Calculated properties

Tl2HgTiTe4 (I-42m) by r²SCAN+rVV10 -> total magnetic moment per atom 0.00 μB per atom
LiAlC (F$\bar{4}$3m, no. 216) by r²SCAN+rVV10 -> bulk modulus 138 GPa
KNaBr2 (R-3m), start: r²SCAN by GW (G0W0@r²SCAN) -> calculated electronic band gap 7.37 eV
KBrF$_4$ (potassium tetrafluorobromate) (I4/mcm, no. 140) by HSE06 hybrid DFT -> calculated electronic band gap 5.10 eV
Th$_3$PaO$_8$ (Pm$\bar{3}$m, no. 221) by r2SCAN meta-GGA -> calculated electronic band gap 0.48 eV
NaCuFe$_2$S$_4$ (P2$_1$, no. 4) by r2SCAN meta-GGA -> maximum magnetic moment on an individual atom 3.39 Bohr magnetons, saturation magnetisation μ_0M_s 0.00 T, lowest energy among non-FM spin configurations, referenced to FM -487 meV per magnetic atom
Eu$_2$Pd$_5$AuH (Amm2, no. 38) by r2SCAN meta-GGA -> volume per atom 16.8 Å³/atom
SnBr$_2$ (tin(II) bromide) (Pnnm, no. 58) by r²SCAN+rVV10 -> volume per atom 34.5 Å³/atom
NbTe4 (P4/mcc) by r²SCAN+rVV10 -> ΔE$_f$ -0.37 eV atom⁻¹
Zr$_6$CuBi$_2$ (P$\bar{6}$2m, no. 189) by r2SCAN meta-GGA -> shear modulus μ 60 GPa, Young's modulus 153 GPa
Li$_8$Be$_3$Ge$_4$O$_{15}$ (Cmc2$_1$, no. 36) by r²SCANh -> calculated min. direct gap 6.90 eV, mass density 4.25 g cm⁻³, E$_{compound}$ − E$_{competing}$ phases 50 meV atom⁻¹
ZnSc2S4 (Fd-3m) by r²SCAN+rVV10 -> mass density 3.30 g cm⁻³, E$_{compound}$ − E$_{competing}$ phases 2 meV atom⁻¹, energy of cohesion 5.06 eV atom⁻¹
Tl$_2$MgNiF$_6$ (P4/mmm, no. 123) by r²SCAN+U -> calculated electronic band gap 3.87 eV
Os2Si (Fm-3m) by r2SCAN meta-GGA -> ΔE$_f$ 0.22 eV atom⁻¹
MnSeO$_4$ (manganese selenate) (Cmcm, no. 63) by r²SCAN+U -> ΔE$_f$ -1.31 eV atom⁻¹
BaMg$_4$Ge$_2$ (P4$_2$/mnm, no. 136) by DFT (PBE) -> bulk modulus 42 GPa
RbBrF$_2$ (I4/mcm, no. 140) by HSE06 hybrid DFT -> calculated electronic band gap 4.30 eV
Rb3Mn2Pd2F12 (Pmm2) by r²SCAN+U -> ΔE$_f$ -2.50 eV atom⁻¹
PbMnO$_3$ (lead manganite) (Pnma, no. 62) by r²SCAN+U -> volume per atom 11.6 Å³/atom
Ta8W2Al5 (Cmmm) by DFT (PBE) -> total magnetic moment per atom 0.00 μB per atom
BaAg$_3$Al$_2$ (P6/mmm, no. 191) by r2SCAN meta-GGA -> calculated electronic band gap 0.00 eV
LiCaAl (Imma, no. 74) by r2SCAN meta-GGA -> mass density 1.78 g cm⁻³, E$_{compound}$ − E$_{competing}$ phases 2 meV atom⁻¹, energy of cohesion 2.61 eV atom⁻¹, electronic DOS g(E$_F$) 0.46 per eV per atom
RbOsTaO$_6$ (Imma, no. 74) by a test of r²SCAN+rVV10's magnetic order (no splitting calculated) -> average altermagnetic splitting ⟨ΔE⟩ from HSE06 0.000 eV
KAs (P2$_1$2$_1$2$_1$, no. 19) by HSE06 hybrid DFT -> calculated min. direct gap 1.33 eV